Calculated properties

MgCuGa₂ [Cmcm] by r²SCAN -> modulus of rigidity (G) 45.5 GPa, tensile modulus 116 GPa, Poisson ratio (ν) 0.27, density 5.93 g/cm3, K 84.7 GPa, universal anisotropy index A^U 0.70
CaAg₂SnSe₄ [Imma] by r²SCAN -> λ_dip (reflectance) 430 nm, reflectance R(λ_dip) 29 %
La₈IrGa₃ [P6₃mc] by r²SCAN -> N(E_F) 0.53 per eV per atom
CsTlPdBr₄ [Pmmm] by r²SCAN+rVV10 -> convex hull distance ΔE_hull 36 meV per atom, cohesive energy per atom 2.96 eV per atom, density 4.89 g/cm3, formation energy E_f calculated with spin–orbit coupling (SOC) -1.006 eV per atom
MgTiIrIn [F-43m] by r²SCAN -> compression modulus 147 GPa
Ba₂Rh₅Sn₄ [Fmmm] by r²SCAN -> modulus of rigidity (G) 40.5 GPa, tensile modulus 106 GPa, Poisson ratio (ν) 0.31, density 8.30 g/cm3, K 86.6 GPa, universal anisotropy index A^U 0.51
PdF2-type nickelous fluoride [Pa-3] by r²SCAN+U -> ⟨q_Bader⟩(Ni) 1.51 e, ⟨q_Bader⟩(F) -0.76 e
Ti₃PtN [Pm-3m] by r²SCAN -> λ_dip (reflectance) 430 nm, reflectance R(λ_dip) 42 %
lithium zinc orthogermanate [Pmn2₁] by r²SCAN shifted to the HSE06 gap -> direct absorption onset at α = 1 μm⁻¹ 5.06 eV, calculated offset of the absorption onset above the band gap 0.01 eV, direct absorption onset at α = 10 μm⁻¹ 5.56 eV, absorption coefficient at 589 nm from direct transitions 0.00 per μm, ideal solar conversion efficiency of a 0.5 micron thick PV cell without phonon-assisted absorption 0.0 %
Sc₃TaFe₈ [R3m] by r²SCAN -> zz component of the Ta electric-field-gradient tensor in its principal axis system -1.45 ×10²¹ V/m², η of the EFG at Ta 0.00, Ta quadrupolar coupling constant C_Q (absolute value) 111 MHz, max. NQR freq. (Ta) 23.7 MHz
BiNiB₃O₇ [Aem2] by r²SCAN+U -> average electron effective mass 0.73 m₀
La₂GeTe [R-3m] by r²SCAN+rVV10 -> mean atomic volume 32.5 Å^3/atom
WCoNi4 [C2/m] by r²SCAN -> ρλ along the worst axis 20.0 ×10⁻¹⁶ Ω m², transport spin polarisation 2 %
Li₂NdDyO₂Se₂ [P4mm] by r²SCAN -> mean atomic volume 17.6 Å^3/atom
Y₂Rh₅SnB₂ [P4/mbm] by r²SCAN -> imaginary part of the interband dielectric function at 0.5 eV 51, imaginary part of the interband dielectric function at 0.75 eV 40, imaginary part of the interband dielectric function at 1 eV 30, imaginary part of the interband dielectric function at 1.25 eV 23, imaginary part of the interband dielectric function at 1.5 eV 18, imaginary part of the interband dielectric function at 2 eV 18
Zr₆RhBi₂ [P-62m] by r²SCAN -> mean atomic volume 22.6 Å^3/atom
Y₃Ir₂ [R-3c], recoil-free γ-ray resonance absorption by iridium-193 by r²SCAN -> δ(Ir) relative to metallic Ir 2.83 mm/s
mullite-type BiMn₂O₅ by r²SCAN+U -> zz component of the Bi electric-field-gradient tensor in its principal axis system -14.8 ×10²¹ V/m², η of the EFG at Bi 0.19, Bi quadrupolar coupling constant C_Q (absolute value) 151 MHz, max. NQR freq. (Bi) 25.0 MHz
C₁₀H₄I₂O₃ [P-1] by r²SCAN+rVV10 -> C24 -2.9 GPa, C25 -2.7 GPa, C26 -5.5 GPa, C34 -0.2 GPa, C35 -10.8 GPa, C36 0.8 GPa
Pd₃In₂Ga₂ [Immm] by r²SCAN -> imaginary part of the interband dielectric function at 3 eV 11, imaginary part of the interband dielectric function at 5 eV 7.3
InRhF₆ [R-3] by HSE06 -> calculated minimum direct energy gap 4.00 eV, calculated band gap with SOC 3.95 eV
ZnSnF4 [C2/c], 119Sn Mössbauer spectrum by r²SCAN -> Sn isomer shift δ (vs. CaSnO₃ or SnO₂) 4.39 mm/s, quadrupole splitting (QS) at the Sn site -0.59 mm/s, zz component of the Sn electric-field-gradient tensor in its principal axis system 6.72 ×10²¹ V/m², η of the EFG at Sn 0.61
NaLiGeF₆ [P312] by r²SCAN -> ⟨V_Bader⟩(Na) 8.4 Å3, ⟨V_Bader⟩(Li) 2.9 Å3, ⟨V_Bader⟩(Ge) 5.4 Å3, ⟨V_Bader⟩(F) 14.9 Å3
VCoNiIr [Pmmm] by r²SCAN -> magnetic moment per atom 0.21 μB per atom
YPd3P2 [C2/m] by r²SCAN -> ⟨q_Bader⟩(Y) 1.83 e, ⟨q_Bader⟩(Pd) -0.25 e, ⟨q_Bader⟩(P) -0.54 e
Ba₆PN₂F₃ [C2/m] by r²SCAN+rVV10 -> modulus of rigidity (G) 16.7 GPa, tensile modulus 44.4 GPa, Poisson ratio (ν) 0.33, density 5.31 g/cm3, K 42.5 GPa, universal anisotropy index A^U 1.7
TiMo [Pmmn] by r²SCAN -> imaginary part of the interband dielectric function at 0.5 eV 83, imaginary part of the interband dielectric function at 0.75 eV 67, imaginary part of the interband dielectric function at 1 eV 49, imaginary part of the interband dielectric function at 1.25 eV 36, imaginary part of the interband dielectric function at 1.5 eV 37, imaginary part of the interband dielectric function at 2 eV 27
La₃Mg₇In₄ [C2/m] by r²SCAN -> mean atomic volume 26.4 Å^3/atom
Co₂TeSeBr₂ [Pmm2] by r²SCAN+rVV10 -> N(E_F) including spin-orbit coupling 0.16 per eV per atom
Pd₄AuHgAs [P4/mmm] by r²SCAN -> reflectivity (450 nm) 54 %, reflectivity (550 nm) 58 %, reflectivity (633 nm) 61 %, reflectivity (650 nm) 61 %
LaRu2 [P63/mmc] by r²SCAN -> ρλ along the worst axis 14.3 ×10⁻¹⁶ Ω m²
CuCmOS [P4/nmm] by r²SCAN -> convex hull distance ΔE_hull 4 meV per atom, cohesive energy per atom 5.49 eV per atom, density 9.40 g/cm3, net magnetisation 0.00 μB per formula unit, formation energy E_f calculated with spin–orbit coupling (SOC) -2.103 eV per atom